Simulation summary

r²SCAN+rVV10 gives a Ga atom (bonded to 3 Cl, and to O of the surface) of intact adsorbed GaCl3 on α-quartz SiO2(0001) with 9.7 geminal silanols per nm² (coverage 0.70 per nm²) a smallest bond length d(Ga–Cl) of 2.13 Å, a largest bonded Ga–Cl distance of 2.17 Å, a distance from adsorbate Ga to the bonded surface O atom of 1.99 Å and a height h above the top non-H atom of the adsorbate-free slab of 1.8 Å.
HSE06 on r²SCAN geometries gives an O atom (bonded to 3 In; 2.96 Å from the defect) at interstitial H (charge -1; as H on metal; nearest metals In at 1.8 Å, In at 1.9 Å, Zn at 2.8 Å, Ga at 2.9 Å and Zn at 3.2 Å) in non-crystalline In–Ga–Zn oxide with [In]:[Ga]:[Zn] = 5:1:3 (remark: such values missed their lab check; a learned potential made the glass; usually not the lowest form at this charge; the sign means little, as η is near 1) a ¹⁷O quadrupole coupling constant (C_Q) of 5.34 MHz.
HSE06 ΔSCF on r²SCAN geometries gives a Ga atom (with a share of the trapped electrons; neighbours O at 1.82, 1.86 and 1.91 Å; nearest metal Ga at 2.43 Å; 1.27 Å from the defect) at an O vacancy (charge 0; the missing O was bonded to 1 In and 2 Ga; nearest metals Ga at 1.3 Å, Ga at 1.8 Å, In at 2.4 Å, Ga at 3.3 Å and Ga at 3.6 Å) in a-In-Ga-O (cation ratio In:Ga = 1:5) (remark: not checked against measurements; a learned potential made the glass) a gallium 2p core-level binding energy minus its mean value in the film without defects of -1.11 eV.
r²SCAN+rVV10 predicts that the reaction Si-O + H2 → Si-H + H-O of one molecule with one Si-O bond in amorphous SiO_x (x = 1.75) in a supercell of composition Si₄₀O₇₀ (reactant geometry with the molecule by one typical bond, r(Si–O) = 1.61 Å, θ(Si–O–Si) = 123°, CN(attacked Si) = 4 O, CN(leaving O) = 2 Si) (remark: the glass is a bond-switching model) has a Si···O separation of the attacked centre and the leaving atom of 1.61 Å, a Si–H distance (attacked atom to the molecule's attacking atom) of 3.88 Å, a distance d(H–H) between the molecule's attacking atom and the atom being transferred of 0.74 Å and a r(leaving O···transferred H) of 3.09 Å.
r²SCAN molecular dynamics gives one impact of a neutral 15 eV Ar atom on slab of Si₀.₅Ge₀.₅(100)-(2×1) with one Cl at each end of every surface dimer (perpendicular incidence, path 0.53 Å from Cl lying 2.0 Å above the top and 1.22 Å from Ge lying at the top itself, slab temperature 0 K, depths referenced to the highest host atom, positive downward) (remark: one trajectory, not a mean) a distance from the projectile to the nearest atom at 1.3 fs of 3.68 Å, a distance from the projectile to the nearest atom at 8.9 fs of 3.04 Å, a distance from the projectile to the nearest atom at 16.6 fs of 2.41 Å, a distance from the projectile to the nearest atom at 25 fs of 1.88 Å, a distance from the projectile to the nearest atom at 29.2 fs of 1.77 Å and a distance from the projectile to the nearest atom at 41.7 fs of 2.18 Å.
TASK gives an As vacancy with added 2 F near the interface of Al2O3 on cation-terminated In0.5Ga0.5As(001) (2.0 Å into the In0.5Ga0.5As from interface 1, the upper cation-terminated (001) face of In0.5Ga0.5As against Al2O3) (remark: one site in one model; a metastable level in HSE06; the same calculation in HSE06 missed its lab check) an Et − Ev (0/-1), In₀.₅Ga₀.₅As of 0.14 eV.
r2SCAN meta-GGA predicts that vanadium (V, which isn't a vacancy) on Sc's site in cubic Sc2O3 [Ia-3] (on the 24d site with 6 O neighbours at a mean 2.12 Å) has an unpaired-spin count for q = +2 of 0.0, an unpaired-spin count for q = +1 of 1, an unpaired-spin count for q = 0 of 2, an unpaired-spin count for q = -1 of 3, a V local moment for q = +1 (PAW sphere) of 0.97 Bohr magnetons and a V local moment for q = 0 (PAW sphere) of 1.81 Bohr magnetons.
HSE06 hybrid DFT gives interstitial B in ceria (CeO2) [Fm-3m] (remark: r2SCAN misplaces the host's 4f levels; a lower state may be missing; the host's gap may be too narrow; this method missed its lab check) a (2+/3+) CTL above the VBM of 2.65 eV, a (2+/3+) CTL below the CBM of 0.98 eV, a (1+/2+) CTL above the VBM of 2.98 eV and a (1+/2+) CTL below the CBM of 0.65 eV.
HSE06 hybrid DFT gives a Ca–N defect pair (CaLa–NO) in rhombohedral LaAlO₃ (most stable geometry for each charge state) (remark: rough, as the host's stress is far from linear; the supercell may bias an open shell's anisotropy; depends on the cell's size; not checked against measurements) a (+3/+2) charge transition level above the VBM at -1.5% hydrostatic volume change of 1.316 eV, a (+3/+2) charge transition level above the VBM at +1.5% hydrostatic volume change of 1.415 eV and a thermodynamic transition level ε(+3/+2) relative to the valence band maximum under +2% biaxial strain in the (001) plane of 0.962 eV.
DD-r²SCAN gives a B–Te defect pair (BSi–TeSi) in diamond cubic Si (N↑ − N↓ equivalent to 0 μB at q = +1 and 1 μB at q = 0) (remark: depends on the cell's size; such values missed their lab check) a vertical optical emission energy, conduction band to defect, charge +1 before capture of 0.14 eV, a vertical defect-to-conduction-band transition energy, initial charge 0 of 0.19 eV, a vertical emission energy for radiative hole capture at charge state 0 of 0.96 eV and a vertical valence-band-to-defect transition energy, initial charge +1 of 1.01 eV.
r²SCAN on HSE06 geometries gives Ir in an interstitial position (Irᵢ) in 4H-SiC (4H polytype, charge +2, spin 1/2, about Cs symmetry, nucleus: Si with 4 C at 1.85 to 1.94 Å, 2.68 Å from the atom with the most spin) (remark: this charge is never the stable one; sensitive to the k-mesh) a site spin magnetisation (Voronoi-cell integration) of 0.007 electrons.
LAK on r²SCAN geometries predicts that an O atom (bonded to 1 In and 2 Zn at 1.88 to 2.10 Å) in amorphous In-Zn oxide (In:Zn = 1:2) (defect-free, quenched sample 4) (remark: such values missed their lab check; a learned potential made the glass) has a ¹⁷O quadrupole coupling constant (C_Q) of 2.65 MHz.
DFT (PBEsol) predicts that the band of the antisymmetric W-F stretch of F bonded to Mo and W (2 modes per cell) at the reacting site before the step WF5* → WF4* + F* (earlier: WF6 dissociates at its bond to F) on bare molybdenum (110) substrate (cell covering 1.1 square nanometres) (remark: not checked against measurements) has an infrared intensity per cell for polarization perpendicular to the surface of 0.2 km/mol.
r2SCAN meta-GGA predicts that a N–vacancy defect pair (NO–VGa) in β-Ga₂O₃ [C2/m, #12] (mean bond lengths 1.84 Å to the 4 O neighbours of the Ga site and 1.87 Å to the 3 Ga neighbours of the O site, net magnetization 1 μB at charge -1 and 0 μB at charge -2, metastable configuration of charge -2) (remark: one charge is never the lowest (negative U); a lower electronic state was found; the host also self-traps holes; such barriers missed their lab check, and real ones can be far lower) has a non-radiative hole-capture barrier by Marcus theory, starting from charge state -2 of 0.36 eV.
r2SCAN meta-GGA predicts that Si on Ni's site in amorphous Ni60Nb40 (mean over sites) (remark: this method missed its lab check; a learned potential made the glass; only 2 sites gave a value; sites were chosen for an easy hop of the host's atom) has a vacancy-hop activation energy relative to Ni self-diffusion (migration barrier difference minus binding energy) of -0.12 eV.
HSE06 hybrid DFT predicts that Hg at a substitutional site (HgGe) in diamond-cubic Ge [Fd3̄m, #227] (most stable geometry for each charge state) (remark: the spin is unsure; a charge isn't stable at this strain) has a charge transition level ε(0/-1) relative to the VBM at +2% biaxial strain in the (001) plane, most favorable defect orientation of -0.079 eV.
harmonic transition-state theory on optB88-vdW//rev-vdW-DF2 predicts that the elementary step Rh(hfac)(CO)₂* → Rh(CF₃C(O)CC(CF₃)O)(CO)₂* + H* on CO-precovered Rh(211) (5.6 CO/nm²) (1.78 nm² cell, hfac: hexafluoroacetylacetonate) (remark: the same calculation in rev-vdW-DF2 missed its lab check on clean surfaces' barriers; may be too fast, as any rise to the separated fragments isn't counted) has a log10 kf(200 °C) in s⁻¹ of 3.4, a log10 kf(300 °C) in s⁻¹ of 5.2, a log10 kf(400 °C) in s⁻¹ of 6.5 and a log10 of the reactive uptake coefficient at 300 °C, excluding site blocking by the layer of 0.0.
r2SCAN meta-GGA predicts that cleavage along the (110) plane of cubic RuTi [Pm3̄m, #221] (cleaved between atomic layers 2.17 Å apart, each surface terminated by both Ru and Ti) has a decohesion stress at 0.15 Å opening without atomic relaxation of 18.0 GPa, a decohesion stress at 0.3 Å opening without atomic relaxation of 29.0 GPa, a decohesion stress at 0.45 Å opening without atomic relaxation of 34.8 GPa, a decohesion stress at 0.6 Å opening without atomic relaxation of 36.7 GPa, a decohesion stress at 0.8 Å opening without atomic relaxation of 35.2 GPa and a decohesion stress at 1.05 Å opening without atomic relaxation of 30.5 GPa.
LAK ΔSCF on r²SCAN geometries predicts that the O atom (of those within 4 Å) whose 1s level changes most at an O vacancy (charge +2) in non-crystalline In–Ga–Zn oxide with [In]:[Ga]:[Zn] = 1:3:2 (remark: not checked against measurements; a learned potential made the glass; without the cell's charged background, about 0.2 eV higher per unit of positive charge; some sites include a lasting rearrangement of the glass) has a mean O 1s binding energy of the 6 sites bound to 1 In, 2 Ga and 1 Zn minus that of all O atoms in the defect-free film of 0.64 eV, a mean O 1s binding energy of the 3 sites bound to 1 In, 1 Ga and 1 Zn minus that of all O atoms in the defect-free film of -0.05 eV and a mean O 1s binding energy of the 3 sites bound to 1 In, 1 Ga and 2 Zn minus that of all O atoms in the defect-free film of 0.59 eV.
ωB97M-V/SMD//B3LYP-D4 gives the aqueous cleavage of the Si-Ge bond of Si(OH)F2-GeH3 (a cluster model of SiGe) by water (3 further explicit waters, in pure water, associative path) (remark: this method missed its lab check; ωB97M-V's barriers for Ge and SiGe are far above those from measured etch rates) a free energy of activation ΔG_act (25 °C, max. rise from reactants or any prior minimum) of 69.6 kJ mol⁻¹ and a log10 k (Eyring, per bond, k in s⁻¹, 25 °C, pure water) of 0.6.
r2SCAN meta-GGA gives an unsupported (001) film with a thickness of 1.94 nm, made of tetragonal Al₃Zr [I4/mmm, #139] (D0₂₃, 13 atomic layers, symmetric Al termination, cleaved 2.14 Å above the next Al–Zr plane) (remark: not checked against measurements) an E − E_bulk per atom (0 K, μ of excess atoms set to that of metallic Al) of 0.158 eV atom⁻¹ and a nominal-area surface energy γ (0 K, excess atoms at the chemical potential of bulk Al metal) of 1.42 J/m2.
r²SCAN+rVV10 gives Br adsorbed on clean W(110), coverage 4.7 nm⁻² (simulation cell with a 0.85 nm² cross-section parallel to the surface) a mean atoms-in-molecules (AIM) charge by Bader partitioning for added Br with W coordination number 3 of -0.54 e and a mean Br-W bond length for added bromine bonded to 3 W of 2.706 Å.
r2SCAN meta-GGA gives a vacancy of N in h-BN [P63/mmc] (net spin 0 μB at charge +1 and 1 μB at charge 0) (remark: other motions may carry the capture; such barriers missed their lab check, and real ones can be far lower) a Marcus activation energy for electron capture by the defect in charge state +1 of 0.61 eV.
DD-RSH-CAM gives Li on Ge's site in α-quartz GeO2 [P3121] (remark: the host's gap may be too wide) a (0/2+) CTL above the VBM of 4.11 eV, a (0/2+) CTL below the CBM of 4.27 eV, a (1-/0) CTL above the VBM of 4.82 eV, a (1-/0) CTL below the CBM of 3.56 eV, a (2-/1-) CTL above the VBM of 5.51 eV and a (2-/1-) CTL below the CBM of 2.87 eV.